{"compound": "Mg2Hg2SeS3", "space_group": "Pm", "method": "PET-OMAD-S (machine-learned potential)", "shear modulus (Hill average) [GPa]": 14.78, "Young's modulus (Hill average) [GPa]": 40.61, "highest zone-centre vibration of the computed cell [cm⁻¹]": 342.4, "energy of mixing from MgHgSe2 and MgHgS2 in the Pmn21 structure [meV/atom]": 15.35, "Poisson's ratio (Hill average)": 0.374, "longitudinal speed of sound in a polycrystal [km/s]": 3.738}
{"compound": "FrMnBr3", "space_group": "P6_3/mmc, #194", "method": "LDA+U", "remark": "not the ground state", "shear modulus (Hill average) [GPa]": 8.79, "Young's modulus (Hill average) [GPa]": 23.06, "elastic constant C11 [GPa]": 37.10, "elastic constant C12 [GPa]": 13.95, "elastic constant C13 [GPa]": 8.81, "elastic constant C33 [GPa]": 47.10}
{"compound": "Cu2ZrS3", "space_group": "C2/m, #12", "method": "SevenNet-l3i5 (machine-learned potential)", "shear modulus (Hill average) [GPa]": 19.20, "Young's modulus (Hill average) [GPa]": 50.85, "Poisson's ratio (Hill average)": 0.325, "longitudinal speed of sound in a polycrystal [km/s]": 4.001, "transverse speed of sound in a polycrystal [km/s]": 2.040, "elastic Debye temperature [K]": 255.6}
{"compound": "Mg2Pd3Sn", "space_group": "P-3m1", "method": "PET-OMat-S (machine-learned potential)", "shear modulus (Hill average) [GPa]": 30.55, "Young's modulus (Hill average) [GPa]": 83.36, "elastic constant C11 [GPa]": 161.6, "elastic constant C12 [GPa]": 75.45, "elastic constant C13 [GPa]": 66.94, "elastic constant C33 [GPa]": 179.9}
{"compound": "Sc3As2Te", "space_group": "C2/m, #12", "method": "PET-MAD-S 1.6 (machine-learned potential)", "shear modulus (Hill average) [GPa]": 53.09, "Young's modulus (Hill average) [GPa]": 129.3, "Poisson's ratio (Hill average)": 0.218, "longitudinal speed of sound in a polycrystal [km/s]": 5.343, "transverse speed of sound in a polycrystal [km/s]": 3.208, "elastic Debye temperature [K]": 376.4}
{"compound": "Au7Ag3", "space_group": "C2/m, #12", "method": "PET-OMat-S (machine-learned potential)", "shear modulus (Hill average) [GPa]": 19.27, "Young's modulus (Hill average) [GPa]": 54.86, "Poisson's ratio (Hill average)": 0.424}
{"compound": "V2FePt3", "space_group": "Cmmm, #65", "method": "PET-OMat-S (machine-learned potential)", "remark": "not the ground state", "shear modulus (Hill average) [GPa]": 119.6, "Young's modulus (Hill average) [GPa]": 278.1, "Poisson's ratio (Hill average)": 0.162, "longitudinal speed of sound in a polycrystal [km/s]": 4.494, "transverse speed of sound in a polycrystal [km/s]": 2.853, "elastic Debye temperature [K]": 387.6}
{"compound": "Hg3ZnSeTe3", "space_group": "Pmm2, #25", "method": "r²SCAN", "shear modulus (Hill average) [GPa]": 15.58, "Young's modulus (Hill average) [GPa]": 41.87, "Poisson's ratio (Hill average)": 0.343, "longitudinal speed of sound in a polycrystal [km/s]": 2.993, "transverse speed of sound in a polycrystal [km/s]": 1.462, "elastic Debye temperature [K]": 153.8}
{"compound": "Li4CaSc3", "space_group": "Cmmm, #65", "method": "PET-OMAD-S (machine-learned potential)", "shear modulus (Hill average) [GPa]": 14.00, "Young's modulus (Hill average) [GPa]": 36.24, "highest zone-centre vibration of the computed cell [cm⁻¹]": 347.3, "Poisson's ratio (Hill average)": 0.295, "longitudinal speed of sound in a polycrystal [km/s]": 5.051, "transverse speed of sound in a polycrystal [km/s]": 2.725}
{"compound": "Ti5VGa6", "space_group": "Immm, #71", "method": "PET-OMat-S (machine-learned potential)", "shear modulus (Hill average) [GPa]": 61.76, "Young's modulus (Hill average) [GPa]": 157.7, "Poisson's ratio (Hill average)": 0.277, "longitudinal speed of sound in a polycrystal [km/s]": 5.613, "transverse speed of sound in a polycrystal [km/s]": 3.118, "elastic Debye temperature [K]": 415.2}
{"compound": "Co3Pd4Ni", "space_group": "P-6m2", "method": "MACE-MPA-0 (machine-learned potential)", "shear modulus (Hill average) [GPa]": 64.82, "Young's modulus (Hill average) [GPa]": 172.8, "elastic constant C11 [GPa]": 270.8, "elastic constant C12 [GPa]": 146.5, "elastic constant C13 [GPa]": 102.8, "elastic constant C33 [GPa]": 302.8}
{"compound": "wurtzite SiGe", "space_group": "P63mc", "method": "PET-MAD-S 1.6 (machine-learned potential)", "shear modulus (Hill average) [GPa]": 48.92, "Young's modulus (Hill average) [GPa]": 122.0, "elastic constant C11 [GPa]": 151.3, "elastic constant C12 [GPa]": 53.02, "elastic constant C13 [GPa]": 33.35, "elastic constant C33 [GPa]": 180.1}
{"compound": "TaCrP", "space_group": "P-62m, #189", "method": "PET-OMat-S (machine-learned potential)", "shear modulus (Hill average) [GPa]": 128.3, "Young's modulus (Hill average) [GPa]": 327.2, "elastic constant C11 [GPa]": 425.3, "elastic constant C12 [GPa]": 134.2, "elastic constant C13 [GPa]": 183.6, "elastic constant C33 [GPa]": 337.3}
{"compound": "NiAu5", "space_group": "C2/m, #12", "method": "EAM (force field)", "remark": "doubtful: it relaxed to a cell whose proportions differ from the given one's by over 8%", "shear modulus (Hill average) [GPa]": 31.94, "Young's modulus (Hill average) [GPa]": 90.01, "Poisson's ratio (Hill average)": 0.409, "longitudinal speed of sound in a polycrystal [km/s]": 3.400, "transverse speed of sound in a polycrystal [km/s]": 1.334, "elastic Debye temperature [K]": 178.3}
{"compound": "Co2PtNi", "space_group": "I4/mmm, #139", "method": "PET-OMat-S (machine-learned potential)", "shear modulus (Hill average) [GPa]": 94.45, "Young's modulus (Hill average) [GPa]": 238.1, "elastic constant C11 [GPa]": 250.7, "elastic constant C12 [GPa]": 148.3, "elastic constant C13 [GPa]": 112.7, "elastic constant C33 [GPa]": 245.4}
{"compound": "Cd8SeTe7", "space_group": "Pmm2, #25", "method": "Stillinger-Weber (force field)", "shear modulus (Hill average) [GPa]": 20.91, "Young's modulus (Hill average) [GPa]": 54.13, "highest zone-centre vibration of the computed cell [cm⁻¹]": 229.8, "Poisson's ratio (Hill average)": 0.294, "longitudinal speed of sound in a polycrystal [km/s]": 3.499, "transverse speed of sound in a polycrystal [km/s]": 1.889}
{"compound": "HfZrAsP", "space_group": "P-3m1, #164", "method": "MACE-MPA-0 (machine-learned potential)", "shear modulus (Hill average) [GPa]": 86.60, "Young's modulus (Hill average) [GPa]": 213.3, "elastic constant C11 [GPa]": 216.8, "elastic constant C12 [GPa]": 66.20, "elastic constant C13 [GPa]": 98.63, "elastic constant C33 [GPa]": 239.8}
{"compound": "Na2AlGaP2H2", "space_group": "Cm", "method": "PET-MAD-S 1.6+D3(BJ) (machine-learned potential)", "shear modulus (Hill average) [GPa]": 31.55, "Young's modulus (Hill average) [GPa]": 76.21, "highest zone-centre vibration of the computed cell [cm⁻¹]": 1652, "energy of mixing from NaAlPH and NaGaPH in the P63mc structure [meV/atom]": 1.617, "Poisson's ratio (Hill average)": 0.208, "longitudinal speed of sound in a polycrystal [km/s]": 5.790}
{"compound": "CoPt4Ni4", "space_group": "I4/mmm", "method": "EAM (force field)", "shear modulus (Hill average) [GPa]": 56.65, "Young's modulus (Hill average) [GPa]": 155.9, "elastic constant C11 [GPa]": 302.1, "elastic constant C12 [GPa]": 139.9, "elastic constant C13 [GPa]": 189.6, "elastic constant C33 [GPa]": 250.7}
{"compound": "Mn3Al3Si2Ge", "space_group": "Fmm2, #42", "method": "PBEsol", "shear modulus (Hill average) [GPa]": 136.1, "Young's modulus (Hill average) [GPa]": 324.5, "highest zone-centre vibration of the computed cell [cm⁻¹]": 483.3, "energy of mixing from MnAlSi and MnAlGe in the I4mm structure [meV/atom]": 7.201, "Poisson's ratio (Hill average)": 0.192, "longitudinal speed of sound in a polycrystal [km/s]": 7.935}
{"compound": "ZrIrNiAl", "space_group": "F-43m, #216", "method": "PET-OMat-S (machine-learned potential)", "shear modulus (Hill average) [GPa]": 28.27, "Young's modulus (Hill average) [GPa]": 80.55, "elastic constant C11 [GPa]": 197.5, "elastic constant C12 [GPa]": 168.5, "elastic constant C44 [GPa]": 44.09, "Poisson's ratio (Hill average)": 0.425}
{"compound": "La2Ag2O5", "space_group": "C2/m, #12", "method": "SevenNet-0 (machine-learned potential)", "shear modulus (Hill average) [GPa]": 30.91, "Young's modulus (Hill average) [GPa]": 81.97, "Poisson's ratio (Hill average)": 0.326, "longitudinal speed of sound in a polycrystal [km/s]": 4.204, "transverse speed of sound in a polycrystal [km/s]": 2.137, "elastic Debye temperature [K]": 285.2}
{"compound": "LaRu2GeP", "space_group": "I4mm", "method": "PET-OMat-S (machine-learned potential)", "shear modulus (Hill average) [GPa]": 73.69, "Young's modulus (Hill average) [GPa]": 183.1, "elastic constant C11 [GPa]": 242.6, "elastic constant C12 [GPa]": 104.7, "elastic constant C13 [GPa]": 69.41, "elastic constant C33 [GPa]": 143.8}
{"compound": "Sc2Hf2Zr", "space_group": "R-3m, #166", "method": "MACE-MPA-0 (machine-learned potential)", "shear modulus (Hill average) [GPa]": 33.78, "Young's modulus (Hill average) [GPa]": 85.45, "elastic constant C11 [GPa]": 126.8, "elastic constant C12 [GPa]": 39.82, "elastic constant C13 [GPa]": 22.51, "elastic constant C33 [GPa]": 123.5}